Computed values

Crystal & Case & Functional & Remark & Result \\
\hline
hydroxylated (-111) surface of monoclinic HfO$_{2}$ with 2.3 terminal and 2.3 bridging OH groups per nm² & N atom (bonded to 2 C and Hf, and to Hf of the surface; one of 2 alike) of intact adsorbed Hf(NEtMe)4, coverage 0.76 per nm² & PBEsol ΔSCF on r²SCAN+rVV10 geometries & its lab check passed, but had no case like this & N 1s binding energy (referenced to the vacuum level of the adsorbate-free surface, calibrated to one measured line) 402.77 eV \\
OH- and NH-covered beta-phase Si$_{3}$N$_{4}$(0001) (6.0 and 6.0 per nm², respectively) & surface N atom (bonded to 3 Si; 1.2 Å below the surface's top heavy atom; one of 3 alike) & HSE06 ΔSCF on r²SCAN+rVV10 geometries & its lab check passed, but had no case like this; the surface is metastable, as it has a lower form & E$_{B}$(N 1s) (E$_{vac}$ = 0, calibrated to one experimental line) 403.03 eV; N 1s BE shift from the substrate signal 0.13 eV \\
dried a-SiO$_{2}$ with strained, exposed Si atoms and 1.4 free OH groups per nm² & N atom (bonded to 2 C and Si, and to Si of the surface) of intact adsorbed trimethyl(pyrrolidino)silane, coverage 0.69 per nm² & HSE06 ΔSCF on r²SCAN+rVV10 geometries & its lab check passed, but had no case like this; one small patch, and a learned potential made the glass; the surface is metastable, as it has a lower form & N 1s binding energy (referenced to the vacuum level of the adsorbate-free surface, calibrated to one measured line) 406.01 eV \\